Simulation summary

r²SCAN gives Sc on Cu's site in Cu2O (Pn-3m) a net atomic charge of Sc from Bader analysis, defect charge state +2 of 1.96 e, a net atomic charge of Sc from Bader analysis, defect charge state +1 of 1.95 e and a net atomic charge of Sc from Bader analysis, defect charge state 0 of 1.94 e.
rev-vdW-DF2 predicts that the Nb_Si defect in the topmost plane of the Si-terminated (110) surface of Mo3Si (remark: this method missed its lab check on pure metals) has a substitutional energy of Nb at the Si site (μ_Nb and μ_Si from the pure solids) of 2.17 eV and an E_segr from a like site at 3.2 Å depth to this site (negative if exothermic) of 0.26 eV.
r²SCAN predicts that cubic ZnSe (#216) (in tension along [110], other stresses relaxed) has an ε_trans along [001] at ε_axial = +30% of -21.4 %, an ε_trans along [001] at ε_axial = +32.5% of -23.1 % and an ε_trans along [001] at ε_axial = +35% of -24.7 %.
r²SCAN+rVV10 gives the etch step *Zn + *OH + HF(g) → *Zn-F + H2O(g) (HF turning OH into H2O, with its F going to Zn) on amorphous InGaZnO4 with an OH coverage of 6.9 nm⁻² (1.16 nm² cell) (remark: one patch of a glass that a learned potential made; the saddle covers only part of the step; the surface is metastable, as it has a lower form) a r(Zn-F) at the TS, bond formed of 4.63 angstrom, a r(O-H) at the TS, bond formed of 1.19 angstrom, a F-H separation at the saddle point (bond broken in the reaction) of 1.16 angstrom, an O-In separation at the saddle point (bond broken in the reaction) of 2.11 angstrom, an O-Zn separation at the saddle point (bond broken in the reaction) of 3.37 angstrom and a lower bound on the barrier's imaginary frequency along the reaction coordinate at the transition state of 67 cm^-1.